Relaxed structures from a DFT study of In on Pt's site at the 1/2⟨110⟩ edge dislocation in Pt (Fm-3m)

They can include metastable forms and reference structures, such as a clean host or a free molecule. Learned potentials proposed many of the starting structures, and made any amorphous part.

The defect in the dipole's cell (InPt743), relaxed in PBEsol with the first 502 atoms held:
744
Lattice="43.3988 0 0 0.072 27.0599 2.4003 0 0 9.6012" pbc="T T T"
Pt 17.412 1.173 0.75
Pt 43.316 1.232 0.742
Pt 14.518 1.335 0.722
Pt 2.809 1.381 0.715
Pt 5.726 1.518 0.681
Pt 11.602 1.488 0.688
Pt 8.665 1.58 0.66
Pt 23.445 7.534 0.747
Pt 37.28 7.6 0.739
Pt 20.682 7.667 0.737
Pt 40.041 7.738 0.734
Pt 17.937 7.819 0.743
Pt 42.781 7.883 0.747
Pt 37.563 0.927 0.787
Pt 40.439 1.08 0.767
Pt 26.212 7.436 0.76
Pt 28.977 7.391 0.767
Pt 31.743 7.41 0.764
Pt 34.511 7.485 0.752
Pt 2.082 8.025 0.79
Pt 15.229 7.973 0.779
Pt 12.57 8.113 0.848
Pt 4.732 8.146 0.865
Pt 9.952 8.165 0.94
Pt 7.347 8.165 0.953
Pt 4.16 3.632 1.438
Pt 13.181 3.594 1.448
Pt 7.147 3.736 1.368
Pt 10.206 3.72 1.379
Pt 38.896 3.206 1.547
Pt 18.976 3.287 1.53
Pt 16.093 3.446 1.497
Pt 41.762 3.354 1.523
Pt 1.244 3.5 1.489
Pt 36.039 3.062 1.568
Pt 27.621 9.682 1.561
Pt 30.361 9.668 1.561
Pt 33.1 9.714 1.558
Pt 24.885 9.754 1.558
Pt 35.837 9.81 1.553
Pt 22.155 9.873 1.556
Pt 38.565 9.943 1.554
Pt 19.439 10.027 1.564
Pt 41.279 10.098 1.567
Pt 16.738 10.197 1.588
Pt 0.58 10.257 1.594
Pt 3.273 10.402 1.622
Pt 14.047 10.358 1.616
Pt 5.969 10.489 1.647
Pt 11.354 10.469 1.641
Pt 38.444 16.843 1.582
Pt 41.15 17.002 1.604
Pt 0.471 17.15 1.611
Pt 16.879 17.1 1.604
Pt 14.154 17.236 1.605
Pt 3.203 17.269 1.608
Pt 5.941 17.346 1.603
Pt 11.42 17.329 1.602
Pt 8.681 17.368 1.6
Pt 8.66 10.507 1.666
Pt 8.688 5.866 1.974
Pt 5.533 5.843 2.118
Pt 2.531 5.758 2.249
Pt 11.842 5.82 2.151
Pt 20.533 5.422 2.327
Pt 37.377 5.354 2.34
Pt 40.203 5.492 2.32
Pt 17.694 5.571 2.301
Pt 43.044 5.632 2.295
Pt 14.817 5.712 2.26
Pt 4.418 26.31 2.348
Pt 28.963 5.125 2.381
Pt 31.757 5.147 2.376
Pt 26.166 5.177 2.37
Pt 34.561 5.232 2.36
Pt 23.356 5.284 2.35
Pt 34.446 12.041 2.363
Pt 37.163 12.164 2.366
Pt 39.872 12.318 2.374
Pt 18.147 12.415 2.383
Pt 42.578 12.48 2.388
Pt 1.885 12.632 2.4
Pt 15.444 12.582 2.395
Pt 4.597 12.744 2.408
Pt 12.735 12.714 2.404
Pt 7.311 12.796 2.412
Pt 10.022 12.786 2.411
Pt 39.657 19.212 2.425
Pt 15.608 19.448 2.42
Pt 42.407 19.356 2.429
Pt 1.774 19.486 2.419
Pt 4.543 19.587 2.405
Pt 7.31 19.64 2.396
Pt 10.076 19.632 2.397
Pt 12.842 19.562 2.407
Pt 39.183 25.865 2.411
Pt 42.058 26.018 2.387
Pt 15.921 26.121 2.374
Pt 1.537 26.17 2.368
Pt 13.036 26.275 2.353
Pt 1.36 1.307 3.129
Pt 15.967 1.255 3.136
Pt 13.063 1.415 3.107
Pt 4.264 1.453 3.1
Pt 10.136 1.548 3.07
Pt 7.193 1.566 3.065
Pt 35.895 7.538 3.145
Pt 22.062 7.597 3.141
Pt 19.306 7.742 3.137
Pt 38.662 7.667 3.135
Pt 41.415 7.81 3.138
Pt 39.002 1.004 3.178
Pt 41.877 1.156 3.155
Pt 27.594 7.406 3.165
Pt 30.36 7.392 3.167
Pt 33.126 7.441 3.159
Pt 24.828 7.48 3.154
Pt 16.577 7.897 3.157
Pt 0.738 7.955 3.165
Pt 13.893 8.047 3.209
Pt 3.413 8.092 3.224
Pt 38.496 14.54 3.175
Pt 41.202 14.703 3.189
Pt 16.824 14.803 3.191
Pt 0.512 14.858 3.198
Pt 14.113 14.948 3.196
Pt 3.228 14.984 3.2
Pt 11.395 15.045 3.199
Pt 5.949 15.063 3.201
Pt 8.673 15.086 3.201
Pt 40.861 21.53 3.245
Pt 0.288 21.669 3.225
Pt 3.105 21.793 3.205
Pt 14.31 21.76 3.21
Pt 5.91 21.883 3.187
Pt 8.705 21.911 3.182
Pt 11.502 21.864 3.191
Pt 6.042 8.174 3.312
Pt 11.258 8.158 3.294
Pt 8.649 8.152 3.365
Pt 5.642 3.694 3.805
Pt 8.679 3.743 3.753
Pt 11.704 3.664 3.817
Pt 20.412 3.208 3.944
Pt 40.328 3.28 3.936
Pt 17.537 3.367 3.915
Pt 43.2 3.428 3.908
Pt 14.642 3.522 3.876
Pt 2.696 3.568 3.866
Pt 34.614 2.997 3.978
Pt 37.467 3.132 3.958
Pt 26.252 9.711 3.96
Pt 28.991 9.667 3.962
Pt 31.731 9.684 3.96
Pt 23.519 9.808 3.956
Pt 34.469 9.757 3.956
Pt 20.795 9.947 3.958
Pt 37.202 9.873 3.952
Pt 39.924 10.019 3.959
Pt 18.087 10.111 3.975
Pt 42.631 10.178 3.98
Pt 1.927 10.334 4.009
Pt 15.392 10.281 4.002
Pt 12.701 10.422 4.028
Pt 4.62 10.455 4.034
Pt 39.795 16.923 3.995
Pt 42.508 17.078 4.01
Pt 1.836 17.214 4.011
Pt 15.518 17.173 4.006
Pt 4.572 17.314 4.006
Pt 12.788 17.289 4.004
Pt 7.311 17.365 4.002
Pt 10.051 17.356 4.001
Pt 39.298 23.667 4.043
Pt 42.165 23.816 4.018
Pt 15.818 23.917 4.005
Pt 1.624 23.961 3.997
Pt 4.471 24.086 3.977
Pt 12.964 24.055 3.982
Pt 7.304 24.162 3.959
Pt 10.127 24.151 3.961
Pt 7.317 10.505 4.061
Pt 10.005 10.495 4.056
Pt 7.119 5.864 4.41
Pt 10.266 5.852 4.442
Pt 4.008 5.808 4.603
Pt 13.348 5.773 4.622
Pt 21.946 5.351 4.739
Pt 38.789 5.422 4.731
Pt 19.116 5.496 4.715
Pt 16.263 5.643 4.684
Pt 41.62 5.563 4.709
Pt 1.079 5.698 4.677
Pt 11.596 26.341 4.74
Pt 5.856 26.368 4.736
Pt 8.725 26.417 4.723
Pt 30.359 5.126 4.781
Pt 24.762 5.225 4.761
Pt 33.158 5.183 4.77
Pt 35.968 5.289 4.751
Pt 35.806 12.097 4.764
Pt 38.518 12.239 4.769
Pt 19.498 12.329 4.777
Pt 41.225 12.399 4.781
Pt 16.796 12.501 4.79
Pt 0.532 12.559 4.795
Pt 3.24 12.694 4.805
Pt 14.09 12.654 4.8
Pt 5.954 12.777 4.811
Pt 8.666 12.799 4.812
Pt 11.379 12.758 4.808
Pt 41.029 19.284 4.829
Pt 0.39 19.424 4.825
Pt 3.159 19.541 4.813
Pt 14.225 19.51 4.814
Pt 5.927 19.62 4.8
Pt 8.693 19.644 4.795
Pt 11.458 19.604 4.801
Pt 37.743 25.79 4.824
Pt 40.621 25.941 4.799
Pt 17.364 26.039 4.785
Pt 0.098 26.094 4.778
Pt 2.978 26.243 4.759
Pt 14.478 26.2 4.764
Pt 43.316 1.232 5.543
Pt 14.518 1.335 5.522
Pt 2.809 1.381 5.516
Pt 5.725 1.518 5.482
Pt 11.602 1.488 5.488
Pt 8.665 1.58 5.461
Pt 23.445 7.534 5.547
Pt 37.28 7.6 5.54
Pt 20.682 7.667 5.538
Pt 40.041 7.738 5.535
Pt 17.937 7.819 5.544
Pt 42.781 7.883 5.548
Pt 37.563 0.927 5.588
Pt 40.439 1.08 5.568
Pt 17.412 1.173 5.55
Pt 26.212 7.436 5.561
Pt 28.977 7.391 5.568
Pt 31.743 7.41 5.564
Pt 34.511 7.485 5.552
Pt 2.082 8.025 5.591
Pt 15.229 7.973 5.579
Pt 12.57 8.113 5.649
Pt 37.144 14.462 5.569
Pt 39.849 14.621 5.582
Pt 18.177 14.72 5.586
Pt 42.556 14.782 5.594
Pt 1.869 14.926 5.6
Pt 15.47 14.881 5.594
Pt 4.588 15.03 5.601
Pt 12.755 15.003 5.598
Pt 7.311 15.082 5.602
Pt 10.034 15.073 5.6
Pt 42.275 21.6 5.635
Pt 1.698 21.734 5.615
Pt 15.719 21.695 5.622
Pt 4.509 21.844 5.595
Pt 12.904 21.818 5.6
Pt 7.308 21.906 5.583
Pt 10.102 21.896 5.585
Pt 4.732 8.146 5.665
Pt 9.952 8.165 5.741
Pt 39.442 21.459 5.657
Pt 7.347 8.165 5.753
Pt 4.16 3.632 6.238
Pt 13.181 3.594 6.249
Pt 7.147 3.735 6.168
Pt 10.206 3.72 6.18
Pt 38.896 3.205 6.348
Pt 18.976 3.287 6.331
Pt 16.093 3.446 6.298
Pt 41.762 3.354 6.324
Pt 1.244 3.5 6.29
Pt 36.039 3.062 6.368
Pt 27.621 9.682 6.362
Pt 30.361 9.668 6.362
Pt 33.1 9.714 6.358
Pt 24.885 9.754 6.358
Pt 35.837 9.81 6.354
Pt 22.155 9.873 6.356
Pt 38.565 9.943 6.354
Pt 19.439 10.027 6.365
Pt 41.279 10.098 6.368
Pt 16.738 10.197 6.388
Pt 0.58 10.257 6.395
Pt 3.273 10.402 6.422
Pt 14.048 10.358 6.416
Pt 5.969 10.489 6.448
Pt 11.354 10.469 6.441
Pt 38.444 16.843 6.382
Pt 41.15 17.002 6.404
Pt 0.471 17.15 6.412
Pt 16.879 17.1 6.404
Pt 14.154 17.236 6.406
Pt 3.203 17.269 6.409
Pt 5.941 17.346 6.404
Pt 11.42 17.329 6.403
Pt 8.681 17.368 6.401
Pt 40.733 23.742 6.43
Pt 0.196 23.89 6.408
Pt 3.049 24.027 6.387
Pt 14.389 23.989 6.393
Pt 5.89 24.133 6.367
Pt 11.543 24.111 6.371
Pt 8.715 24.169 6.358
Pt 8.66 10.507 6.466
Pt 8.688 5.866 6.775
Pt 5.533 5.843 6.918
Pt 2.531 5.758 7.05
Pt 11.842 5.82 6.951
Pt 20.533 5.422 7.128
Pt 37.377 5.354 7.141
Pt 40.203 5.492 7.121
Pt 17.694 5.571 7.102
Pt 43.044 5.632 7.095
Pt 14.817 5.712 7.061
Pt 4.418 26.31 7.148
Pt 7.292 26.408 7.126
Pt 10.159 26.393 7.129
Pt 28.963 5.125 7.181
Pt 31.757 5.147 7.177
Pt 26.166 5.177 7.171
Pt 34.561 5.232 7.161
Pt 23.356 5.284 7.151
Pt 34.446 12.041 7.163
Pt 37.163 12.164 7.166
Pt 39.872 12.318 7.175
Pt 18.147 12.415 7.183
Pt 42.578 12.48 7.188
Pt 1.885 12.632 7.2
Pt 15.444 12.582 7.196
Pt 4.597 12.744 7.208
Pt 12.735 12.714 7.205
Pt 7.311 12.796 7.213
Pt 10.022 12.786 7.211
Pt 39.657 19.212 7.225
Pt 15.608 19.448 7.22
Pt 42.407 19.356 7.229
Pt 1.774 19.486 7.22
Pt 4.543 19.587 7.206
Pt 7.31 19.64 7.197
Pt 10.076 19.632 7.197
Pt 12.842 19.562 7.208
Pt 39.183 25.865 7.211
Pt 42.058 26.018 7.188
Pt 15.921 26.121 7.175
Pt 1.537 26.17 7.169
Pt 13.036 26.275 7.153
Pt 1.36 1.307 7.93
Pt 15.967 1.255 7.937
Pt 13.063 1.415 7.907
Pt 4.264 1.453 7.901
Pt 10.136 1.548 7.87
Pt 7.193 1.566 7.866
Pt 35.895 7.538 7.946
Pt 22.062 7.597 7.942
Pt 19.306 7.742 7.938
Pt 38.662 7.667 7.936
Pt 41.415 7.81 7.938
Pt 39.002 1.004 7.978
Pt 41.877 1.156 7.956
Pt 27.594 7.406 7.965
Pt 30.36 7.392 7.967
Pt 33.126 7.441 7.959
Pt 24.828 7.48 7.954
Pt 16.577 7.897 7.957
Pt 0.738 7.955 7.966
Pt 13.893 8.047 8.01
Pt 3.413 8.092 8.025
Pt 38.496 14.54 7.975
Pt 41.202 14.703 7.989
Pt 16.824 14.803 7.991
Pt 0.512 14.858 7.998
Pt 14.113 14.948 7.997
Pt 3.228 14.984 8.001
Pt 11.395 15.045 7.999
Pt 5.949 15.063 8.002
Pt 8.673 15.086 8.002
Pt 40.861 21.53 8.046
Pt 0.288 21.669 8.025
Pt 3.105 21.793 8.005
Pt 14.31 21.76 8.011
Pt 5.91 21.883 7.988
Pt 8.705 21.911 7.982
Pt 11.502 21.864 7.991
Pt 6.042 8.174 8.112
Pt 11.258 8.158 8.095
Pt 8.649 8.152 8.166
Pt 5.642 3.694 8.605
Pt 8.679 3.743 8.554
Pt 11.704 3.664 8.617
Pt 20.412 3.208 8.744
Pt 40.328 3.28 8.737
Pt 17.537 3.367 8.716
Pt 43.2 3.428 8.709
Pt 14.642 3.523 8.676
Pt 2.696 3.568 8.667
Pt 34.614 2.997 8.779
Pt 37.467 3.132 8.758
Pt 26.252 9.711 8.76
Pt 28.991 9.667 8.763
Pt 31.731 9.684 8.761
Pt 23.519 9.808 8.757
Pt 34.469 9.757 8.756
Pt 20.795 9.947 8.759
Pt 37.202 9.873 8.753
Pt 39.924 10.019 8.759
Pt 18.087 10.111 8.775
Pt 42.631 10.178 8.78
Pt 1.927 10.334 8.809
Pt 15.392 10.281 8.803
Pt 12.701 10.422 8.828
Pt 4.62 10.455 8.834
Pt 39.795 16.923 8.795
Pt 42.508 17.078 8.81
Pt 1.836 17.214 8.811
Pt 15.518 17.173 8.807
Pt 4.572 17.314 8.806
Pt 12.788 17.289 8.805
Pt 7.311 17.365 8.802
Pt 10.051 17.356 8.802
Pt 39.298 23.667 8.844
Pt 42.165 23.816 8.819
Pt 15.818 23.917 8.805
Pt 1.624 23.961 8.798
Pt 4.471 24.086 8.777
Pt 12.964 24.055 8.782
Pt 7.304 24.162 8.76
Pt 10.127 24.151 8.762
Pt 7.317 10.505 8.862
Pt 10.005 10.495 8.857
Pt 7.119 5.864 9.211
Pt 10.266 5.852 9.242
Pt 4.008 5.808 9.403
Pt 13.348 5.773 9.423
Pt 21.946 5.351 9.539
Pt 38.789 5.422 9.531
Pt 19.116 5.496 9.516
Pt 16.263 5.643 9.485
Pt 41.62 5.563 9.51
Pt 1.079 5.698 9.477
Pt 11.596 26.341 9.541
Pt 5.856 26.368 9.536
Pt 8.725 26.417 9.523
Pt 30.359 5.126 9.581
Pt 24.762 5.225 9.562
Pt 33.158 5.183 9.57
Pt 35.968 5.289 9.551
Pt 35.806 12.097 9.564
Pt 38.518 12.239 9.57
Pt 19.498 12.329 9.577
Pt 41.225 12.399 9.581
Pt 16.796 12.501 9.59
Pt 0.532 12.559 9.595
Pt 3.24 12.694 9.605
Pt 14.09 12.654 9.601
Pt 5.954 12.777 9.611
Pt 8.666 12.799 9.613
Pt 11.379 12.758 9.609
Pt 41.029 19.284 9.63
Pt 0.39 19.424 9.626
Pt 3.159 19.541 9.613
Pt 14.225 19.51 9.614
Pt 5.927 19.62 9.6
Pt 8.693 19.644 9.596
Pt 11.458 19.604 9.602
Pt 37.743 25.79 9.624
Pt 40.621 25.941 9.599
Pt 17.364 26.039 9.586
Pt 0.098 26.094 9.578
Pt 2.978 26.243 9.559
Pt 14.478 26.2 9.565
Pt 37.144 14.462 10.369
Pt 39.849 14.621 10.383
Pt 18.177 14.72 10.386
Pt 42.556 14.782 10.395
Pt 1.869 14.926 10.4
Pt 15.47 14.881 10.395
Pt 4.588 15.03 10.401
Pt 12.755 15.003 10.398
Pt 7.311 15.082 10.402
Pt 10.034 15.073 10.401
Pt 42.275 21.6 10.436
Pt 1.698 21.734 10.415
Pt 15.719 21.695 10.422
Pt 4.509 21.844 10.396
Pt 12.904 21.818 10.4
Pt 7.308 21.906 10.383
Pt 10.102 21.896 10.385
Pt 39.443 21.459 10.458
Pt 40.733 23.742 11.23
Pt 0.196 23.89 11.208
Pt 3.049 24.027 11.188
Pt 14.389 23.989 11.194
Pt 5.89 24.133 11.167
Pt 11.543 24.111 11.171
Pt 8.715 24.169 11.158
Pt 7.292 26.408 11.927
Pt 10.159 26.393 11.93
Pt 28.937 0.618 0.831
Pt 26.067 0.693 0.81
Pt 31.821 0.685 0.832
Pt 34.691 0.787 0.809
Pt 23.18 0.851 0.794
Pt 20.297 1.01 0.773
Pt 27.668 16.536 1.514
Pt 30.356 16.518 1.509
Pt 24.968 16.61 1.54
Pt 33.053 16.569 1.531
Pt 27.535 2.885 1.595
Pt 30.356 2.873 1.601
Pt 33.194 2.947 1.588
Pt 24.703 2.987 1.575
Pt 21.847 3.129 1.554
Pt 35.747 16.688 1.555
Pt 22.28 16.768 1.564
Pt 19.586 16.937 1.59
Pt 29.016 18.872 2.219
Pt 31.622 18.849 2.267
Pt 26.397 18.858 2.284
Pt 34.257 18.931 2.345
Pt 29.001 11.947 2.363
Pt 26.277 11.993 2.365
Pt 31.725 11.966 2.362
Pt 23.558 12.095 2.367
Pt 20.849 12.244 2.371
Pt 23.77 19 2.359
Pt 36.934 19.063 2.4
Pt 21.084 19.151 2.407
Pt 18.357 19.305 2.424
Pt 24.592 25.639 2.447
Pt 36.304 25.718 2.439
Pt 21.696 25.793 2.418
Pt 18.807 25.959 2.397
Pt 27.531 25.472 2.485
Pt 30.501 25.505 2.504
Pt 33.408 25.587 2.467
Pt 27.502 0.641 3.215
Pt 30.365 0.626 3.23
Pt 33.252 0.728 3.224
Pt 24.631 0.763 3.199
Pt 21.74 0.929 3.187
Pt 36.13 0.857 3.2
Pt 18.855 1.092 3.163
Pt 27.65 14.243 3.157
Pt 30.364 14.233 3.153
Pt 24.936 14.322 3.163
Pt 33.078 14.283 3.155
Pt 35.79 14.391 3.164
Pt 22.229 14.464 3.169
Pt 19.528 14.633 3.18
Pt 17.128 21.626 3.234
Pt 22.809 21.335 3.28
Pt 35.145 21.265 3.317
Pt 38.019 21.388 3.273
Pt 19.955 21.479 3.255
Pt 25.738 21.201 3.393
Pt 32.182 21.19 3.415
Pt 29.097 21.162 3.629
Pt 29.009 16.516 3.908
Pt 31.704 16.537 3.92
Pt 26.319 16.551 3.937
Pt 34.4 16.623 3.943
Pt 26.121 2.928 3.986
Pt 28.945 2.865 4.001
Pt 31.77 2.898 3.996
Pt 23.278 3.054 3.965
Pt 23.625 16.683 3.952
Pt 37.094 16.763 3.969
Pt 20.935 16.852 3.978
Pt 18.234 17.02 3.999
Pt 18.684 23.764 4.03
Pt 24.468 23.448 4.093
Pt 33.516 23.408 4.131
Pt 36.419 23.524 4.081
Pt 21.562 23.606 4.057
Pt 27.46 23.275 4.153
Pt 30.562 23.318 4.194
Pt 27.715 18.868 4.623
Pt 30.317 18.85 4.631
Pt 25.094 18.919 4.723
Pt 32.934 18.883 4.708
Pt 27.564 5.141 4.777
Pt 30.363 11.947 4.762
Pt 24.916 12.036 4.766
Pt 27.639 11.96 4.764
Pt 33.087 11.997 4.762
Pt 22.203 12.165 4.768
Pt 35.588 18.994 4.776
Pt 22.436 19.075 4.789
Pt 38.289 19.137 4.817
Pt 19.728 19.229 4.819
Pt 16.986 19.379 4.825
Pt 23.142 25.713 4.834
Pt 20.251 25.878 4.81
Pt 28.997 25.442 4.882
Pt 26.063 25.535 4.852
Pt 31.954 25.534 4.89
Pt 34.86 25.653 4.858
Pt 28.93 0.612 5.63
Pt 26.073 0.689 5.611
Pt 31.797 0.665 5.624
Pt 23.193 0.842 5.591
Pt 34.687 0.788 5.612
Pt 20.3 1.01 5.576
Pt 29.007 14.224 5.556
Pt 31.722 14.248 5.553
Pt 26.292 14.27 5.564
Pt 34.435 14.33 5.559
Pt 23.581 14.388 5.566
Pt 20.878 14.547 5.574
Pt 18.544 21.554 5.646
Pt 24.249 21.264 5.719
Pt 36.583 21.324 5.693
Pt 21.378 21.407 5.673
Pt 33.676 21.222 5.761
Pt 27.396 21.176 5.898
Pt 30.694 21.165 5.924
Pt 27.665 16.526 6.318
Pt 30.358 16.512 6.31
Pt 24.969 16.613 6.345
Pt 33.054 16.57 6.331
Pt 27.535 2.884 6.396
Pt 30.355 2.87 6.4
Pt 33.19 2.943 6.387
Pt 24.704 2.985 6.375
Pt 21.849 3.129 6.354
Pt 35.747 16.689 6.356
Pt 22.28 16.769 6.364
Pt 19.587 16.937 6.39
Pt 20.122 23.688 6.447
Pt 17.25 23.842 6.418
Pt 25.956 23.359 6.515
Pt 23.011 23.528 6.479
Pt 34.971 23.464 6.509
Pt 37.86 23.594 6.461
Pt 29.005 23.263 6.574
Pt 32.047 23.363 6.573
Pt 29.015 18.848 7.004
Pt 31.622 18.845 7.073
Pt 26.412 18.872 7.065
Pt 34.255 18.933 7.145
Pt 29 11.943 7.164
Pt 26.276 11.991 7.166
Pt 31.726 11.963 7.162
Pt 23.558 12.094 7.167
Pt 20.85 12.245 7.172
Pt 23.777 19 7.165
Pt 36.933 19.064 7.2
Pt 21.089 19.152 7.209
Pt 18.361 19.305 7.225
Pt 24.611 25.621 7.242
Pt 36.305 25.72 7.242
Pt 21.7 25.796 7.224
Pt 18.808 25.96 7.198
Pt 27.531 25.48 7.259
Pt 30.457 25.465 7.288
Pt 33.404 25.59 7.276
Pt 27.504 0.636 8.027
Pt 30.364 0.63 8.031
Pt 33.243 0.724 8.016
Pt 24.636 0.763 7.999
Pt 21.745 0.927 7.983
Pt 36.128 0.856 7.999
Pt 18.855 1.092 7.963
Pt 27.649 14.24 7.958
Pt 30.368 14.22 7.952
Pt 24.935 14.322 7.964
Pt 33.08 14.282 7.956
Pt 35.79 14.391 7.964
Pt 22.228 14.464 7.969
Pt 19.527 14.633 7.981
Pt 17.129 21.626 8.032
Pt 22.823 21.338 8.1
Pt 35.139 21.267 8.122
Pt 38.02 21.388 8.071
Pt 19.96 21.48 8.06
Pt 25.77 21.209 8.155
Pt 32.176 21.188 8.248
Pt 29.057 21.147 8.318
Pt 29.015 16.5 8.708
Pt 31.705 16.532 8.72
Pt 26.317 16.563 8.733
Pt 34.401 16.623 8.743
Pt 26.122 2.928 8.786
Pt 28.945 2.867 8.801
Pt 31.772 2.901 8.794
Pt 23.278 3.055 8.764
Pt 23.623 16.685 8.752
Pt 37.094 16.763 8.77
Pt 20.934 16.853 8.778
Pt 18.234 17.02 8.799
Pt 18.682 23.765 8.831
Pt 27.472 23.271 8.947
Pt 24.488 23.445 8.896
Pt 33.511 23.409 8.941
Pt 36.42 23.524 8.882
Pt 21.566 23.608 8.864
Pt 30.523 23.301 8.982
Pt 30.31 18.844 9.43
Pt 27.711 18.87 9.41
Pt 25.099 18.926 9.523
Pt 32.933 18.879 9.511
Pt 27.564 5.14 9.578
Pt 30.363 11.945 9.564
Pt 24.917 12.037 9.568
Pt 27.638 11.962 9.565
Pt 33.087 11.996 9.563
Pt 22.203 12.165 9.569
Pt 35.588 18.995 9.576
Pt 22.437 19.077 9.591
Pt 38.29 19.136 9.616
Pt 19.725 19.228 9.619
Pt 16.984 19.378 9.624
Pt 23.156 25.71 9.631
Pt 20.252 25.878 9.61
Pt 28.992 25.443 9.694
Pt 26.08 25.529 9.659
Pt 31.932 25.525 9.68
Pt 34.857 25.652 9.657
Pt 29.008 14.227 10.356
Pt 31.722 14.247 10.354
Pt 26.293 14.278 10.361
Pt 34.435 14.33 10.36
Pt 23.58 14.387 10.366
Pt 20.878 14.547 10.375
Pt 18.535 21.553 10.444
Pt 24.288 21.27 10.511
Pt 36.594 21.322 10.491
Pt 21.374 21.406 10.471
Pt 33.683 21.22 10.562
Pt 30.625 21.165 10.709
In 27.493 21.161 10.762
Pt 20.118 23.685 11.244
Pt 17.247 23.843 11.219
Pt 25.96 23.357 11.325
Pt 23.02 23.525 11.274
Pt 34.974 23.461 11.305
Pt 37.863 23.594 11.261
Pt 29.036 23.298 11.418
Pt 32.031 23.357 11.358
